First-principles data

We ran PBEsol on rescaled r2SCAN geometries on a suspended (110)-oriented film, 1.3 nm in thickness, of Al-Sc compound Al₃Sc (space group No. 221) (thickness 9 atomic layers, two Al-terminated surfaces, plus an ordered top-side H adlayer, areal density 4.2 at./nm²) (remark: this method missed its lab check on elements' work functions) and found that its average work function of the top and bottom surfaces is 4.07 eV.
We ran PBE0-D3(BJ)//ωB97X-D3(BJ) on the gas-phase ion-pair formation e⁻ + Zr(NCO)(NMe2)3 → Zr(NCO)(NMe2)2⁻ + NMe2⁺ (rearranged) + e⁻ (remark: not checked against measurements) and found that its Eth (thermochemical, 0 K) is 9.24 eV.
When the gas-phase oxidative addition Ir(C2H4)Cp + HBr → IrH(C2H4)CpBr is calculated with ωB97X-D3(BJ), the internuclear distance R(Br-H) of the ruptured bond in the reaction product is 2.68 Å, the product Mayer bond order for the broken bromine–hydrogen bond is 0.02, the r(Ir–Br) for the bond formed in the product is 2.47 Å, the Mayer's bond order for the new iridium-bromine bond in the reaction product is 0.77, the r(Ir–H) for the bond formed in the product is 1.57 Å and the Mayer's bond order for the new iridium-hydrogen bond in the reaction product is 0.84.
We ran unimolecular rate theory on CCSD(T)//PBE0-D3(BJ) on gaseous CH3CH2NCH2 (partial pressure 10 Pa in 100 Pa of N₂) (remark: the same calculation in ωB97M-V missed its lab check on main-group rates; faster routes may be missing) and found that its log10 of an upper bound on the total one-step unimolecular decomposition rate in s⁻¹ at 100 °C is -23.0, its log10 of an upper bound on the total one-step unimolecular decomposition rate in s⁻¹ at 200 °C is -14.2, its log10 of an upper bound on the total one-step unimolecular decomposition rate in s⁻¹ at 300 °C is -8.6, its log10 of an upper bound on the total one-step unimolecular decomposition rate in s⁻¹ at 400 °C is -4.9 and its temperature at which the upper bound on the total single-step unimolecular decomposition rate constant reaches 0.01 s⁻¹ is 510 °C.
When the reaction O-H* + SiH2Cl2 → O-SiH2Cl* + HCl (first ligand exchange) on α-Al₂O₃(0001) bearing 5.1 terminal OH and 5.1 bridging OH per nm² (hydroxylated) (cell area 1.37 nm²) is calculated with r2SCAN+rVV10 (remark: the saddle covers only part of the step), the zero-point correction to the activation barrier (from the start of the path) is 0.02 eV and the zero-point energy correction to the transition-state energy relative to the separated reactants is 0.06 eV.
When the CsCl-type ScAl 1/2[1 -1 1](2 3 1) antiphase boundary is calculated with DFT (r2SCAN) (remark: not checked against measurements), the APB formation energy per unit area is 0.391 J m-2.
We ran r2SCAN+rVV10 on a free-standing (111) film of 10 cation layers cut from polar orthorhombic (Pca21) Hf0.5Zr0.5O2 (polar axis c, Hf and Zr in alternate planes, with 1 × (F⁻ added on the positive face and O replaced by F on the negative face) per 45 Å² cell) (remark: not checked against measurements) and found that its interlayer spacing between cation layers 7 and 8 (numbered from the positively polarized surface) is 2.948 Å, its interlayer spacing between cation layers 8 and 9 (numbered from the positively polarized surface) is 2.953 Å and its interlayer spacing between cation layers 9 and 10 (numbered from the positively polarized surface) is 2.937 Å.
When the ligand-exchange pathway from WH₂(O)F₂ + BH₃ to WH₃(O)F + BH₂F in the gas phase is calculated with transition-state theory with Eckart tunneling on PW6B95-D3(BJ)//ωB97X-D3(BJ) (remark: not checked against measurements; in ωB97M-V at 300 °C it's limited by collisions, so only an upper bound; overstated, as the saddle lies below the reactants), the log10 of the bimolecular rate constant in cm³/(molecule·s) at 100 °C (high-pressure limit) is -9.2, the log10 of the bimolecular rate constant in cm³/(molecule·s) at 200 °C (high-pressure limit) is -9.2, the log10 of the bimolecular rate constant in cm³/(molecule·s) at 300 °C (high-pressure limit) is -9.1 and the log10 of the bimolecular rate constant in cm³/(molecule·s) at 400 °C (high-pressure limit) is -9.1.
When a Sc–Sc defect pair (Sc_Mg–Sc_Mg) in rocksalt MgO (charge +1, spin 1/2, about D2h symmetry, nucleus: O with 5 Mg at 2.09 to 2.13 Å and 1 Sc at 2.17 Å, 2.17 Å from the atom with the most spin, mean of 4 alike) is calculated with r2SCAN on HSE06 geometries, the ¹⁷O quadrupole coupling constant is -0.38 MHz and the Voronoi atomic spin population ρ is 0.017 electrons.
We ran ωB97X-D3(BJ) on the protonolysis reaction RhClF₅(g) + HCl(g) → RhCl₂F₄(g) + HF(g) (remark: a species has a lower, rearranged form) and found that its new Rh–Cl bond length in the first product is 2.32 Å, its Mayer bond order between the newly bonded Rh and Cl atoms in the first product is 0.71 and its Hirshfeld charge of Rh in the first product is 0.81 e.
We ran LAK on r2SCAN geometries on a Zn atom (bonded to 4 O at 1.91 to 2.08 Å) in a-In–Ga–Zn–O with cation ratio In:Ga:Zn = 2:1:3 (defect-free quenched configuration #6) (remark: such values missed their lab check; a learned potential made the glass) and found that its nuclear quadrupole coupling constant C_Q of ⁶⁷Zn is -12.8 MHz.
We ran RPBE//r2SCAN+rVV10 on the reaction Ga(CH3)3(g) → Ga(CH3)2* + CH3* (dissociative adsorption; Ga(CH3)2 goes to the P atom and CH3 to the In atom) at two bonded surface atoms (bare In and bare P) on bare InP(111)A-(2×2) (1.80 nm² supercell) (remark: not checked against measurements) and found that its pre-reaction adsorption energy, negative when bound is 0.21 eV and its energy of the product relative to the separated reactants is -0.22 eV.
We ran hybrid DFT (HSE06) on a Rh-for-Sn substitution in rutile SnO₂ (space group No. 136) (net spin moment: 2 μB for charge +1, 1 μB for charge 0) (remark: such energies were too low in their lab check) and found that its photon energy of vertical emission on electron capture at charge +1, if radiative is 1.28 eV, its optical ionization energy (vertical) for electron detrapping from charge 0 is 2.56 eV, its vertical emission energy for recombination of a valence band hole with the defect in charge state 0 is 0.30 eV and its vertical photoionization energy for hole emission from charge state +1 is 1.58 eV.
We ran r2SCAN+rVV10//rev-vdW-DF2 on SiH₂CH₃ adsorbate on the Ni/Si-terminated NiSi(111) surface carrying 1.9 C2H5C5H4 per nm² (supercell area of 1.54 nm²) (remark: the same calculation in rev-vdW-DF2 missed its lab check on clean surfaces) and found that its formation energy referenced to gas-phase CH₄, SiH₄ and H₂ is -0.75 eV.
We ran RPBE ΔSCF on r2SCAN+rVV10 geometries on a surface Co atom (bonded to 7 Si, and to P of the adsorbate; 2.0 Å below the adsorbate-free surface's top heavy atom) beside reacted PCl3 (split into P (on Co and Si), 2 × Cl (on Si) and Cl (on Co and Si)) on Si-terminated bare CoSi₂(111) surface (outermost trilayer Si-Co-Si) (surface coverage 0.91 nm⁻²) (remark: its lab check passed, but had no case like this; its calibration, in a metal, may not carry over; other products may be lower) and found that its Co 2p3/2 binding energy (referenced to the Fermi level, calibrated to one measured line) is 778.53 eV.
When cleavage of the Si–O bond in Si(CH₃)(OH)₂-OSiH₃, a molecular model of low-k organosilicate glass, by aqueous H₃PO₄ + H₃O⁺ (with 3 extra water molecules treated explicitly, 1 mol L⁻¹ preassembled etchant, via an associative pathway) is calculated with ωB97M-V/SMD//B3LYP-D4 (remark: this method missed its lab check), the effective activation Gibbs energy at 25 °C (maximum rise above the lowest preceding minimum, reactants included) is 83.4 kJ/mol and the lg(k/s⁻¹) per bond from Eyring theory at 25 °C and c(preassociated etchant) = 1 mol/L is -1.8.
When the band of the Ta-O stretch of OH bonded to Ta (mixed with the bend of OH bonded to Ta; the higher in wavenumber of 2 such; one mode per cell) at the reacting site before the step Ta-O-H* + HfCl4 → Ta-O-HfCl3* + HCl (earlier: TaCl5 binds at O-H and loses Cl as HCl, then H2O replaces the grafted group's Cl with OH, releasing HCl (four times)) on α-cristobalite SiO2(101) with 4.9 single silanols per nm² (1.6 nm² cell) is calculated with DFT-PBEsol, the average length of the stretching bonds is 1.880 Å.
We ran DFT (r2SCAN) on nickel silicide (NiSi₂) (space group No. 225) (CaF2 prototype, tensile axis ∥ [100], all other σij = 0) (remark: past the first instability in r2SCAN) and found that its true tensile stress at 70% strain is 31.7 GPa.
We ran RPBE on Co diffusion along the (10-11)[1-210] symmetric tilt grain boundary in hcp Ru (remark: the same calculation in r2SCAN missed its lab check) and found that its Em of the substitutional Co–Ru vacancy pair along [1-210] is 1.83 eV, its Em of the substitutional Co–Ru vacancy pair along [10-1-2] is 2.37 eV, its energy barrier for Co interstitial or interstitialcy migration along [1-210] is 0.69 eV and its energy barrier for Co interstitial or interstitialcy migration along [10-1-2] is 2.06 eV.
We ran r2SCAN on HSE06 geometries on Na on Al's site in wurtzite AlN (space group P63mc) (charge 0, spin 1, about Cs symmetry, nucleus: Al with 4 N at 1.87 to 1.89 Å, 1.89 Å from the atom with the most spin, mean of 2 alike) and found that its ²⁷Al quadrupolar coupling constant is 3.78 MHz and its Voronoi atomic spin population ρ is -0.004 electrons.
When V_O near the a-La₂O₃/a-HfO₂ interface (z = 0.4 Å into a-HfO₂ (z = 0 at interface 2), bonding neighbors: 3 Hf, 1 La) is calculated with HISS (remark: one site in one model; not converged with the cell's size; a lower structure may be missing; the same calculation in HSE06 missed its lab check), the defect effective U parameter centered on charge state +1 is -0.23 eV.
We ran LAK on r2SCAN geometries on an O atom (bonded to 4 Zn; 3.75 Å from the defect) at an O vacancy (charge 0; the missing O was bonded to 1 Ga and 2 Zn; nearest metals Zn at 1.6 Å, Zn at 1.6 Å, Ga at 2.4 Å, Zn at 2.7 Å and Zn at 2.8 Å) in amorphous Ga-Zn oxide (Ga:Zn = 1:5) (remark: such values missed their lab check; a learned potential made the glass) and found that its ¹⁷O quadrupole coupling constant (C_Q) is 2.24 MHz.
We ran DFT (r2SCAN) on an O atom (bonded to 1 In and 3 Zn; 3.31 Å from the defect) at an O vacancy (charge +2; the missing O was bonded to 2 In and 2 Zn; nearest metals Zn at 2.1 Å, Zn at 2.3 Å, In at 2.4 Å, In at 2.4 Å and Zn at 2.8 Å) in amorphous InZnO_x (In/Zn = 1/2) (remark: such values missed their lab check; a learned potential made the glass; includes a lasting rearrangement of the glass) and found that its ¹⁷O quadrupole coupling constant (C_Q) is 3.55 MHz and its EFG tensor asymmetry is 0.47.
When a short-circuited Mo(110)/HfO₂(001)/Mo(110) capacitor with a polar Pca2_1 film (8 cation planes thick, bcc Mo strained to fit the film, abrupt single-domain model, polarization counted from cubic fluorite, with 1 O removed for each outermost cation at its top interface, polarized toward the top interface) is calculated with LDA on r2SCAN+rVV10 geometries (remark: the same calculation in HSE06 missed its lab check), the electron injection barrier at the electrode from which the polarization points away is 1.38 eV, the electron barrier height for polarization directed toward the interface is 0.49 eV, the hole barrier height for polarization directed away from the interface is 2.86 eV and the p-type Schottky barrier with polarisation pointing towards the interface is 3.76 eV.